Simulation summary

- MeCpPtMe3 + clean W(110) adsorption system, non-dissociative adsorption, θ = 0.88 nm⁻²: rev-vdW-DF2 (remark: partly dissociated, with a bond stretched by over 18%; at best metastable, as a reacted form is lower in r2SCAN+rVV10) shortest bond from adsorbate Pt to surface W 2.61 Å